{"compound": "α-GaN", "system": "Si_Ga–Be_Ga center, charge 0, Cs symmetry, local vibrational mode: the 4th highest of 9, in a phonon gap", "method": "r²SCAN", "fraction of the mode's kinetic energy on one N atom 1.78 Å from the defect Si atom": 0.06, "fractional contribution of the defect's silicon atom to the kinetic energy of the mode": 0.05, "fraction of the mode's kinetic energy on one N atom 1.80 Å from the defect Si atom": 0.03}